First-principles data

compound; system; method; remark; quadrupole coupling C_Q of ¹⁷O [MHz]; field-gradient asymmetry η
amorphous InGaZnO4; "O atom (bonded to 2 In and 2 Zn; 3.19 Å from the defect) at an O vacancy (charge +2; the missing O was bonded to 1 In and 2 Ga; nearest metals Ga at 1.9 Å, Ga at 2.2 Å, In at 2.3 Å, Zn at 2.8 Å and Zn at 2.9 Å)"; DFT (r2SCAN); "such values missed their lab check; a learned potential made the glass"; 2.38; 0.34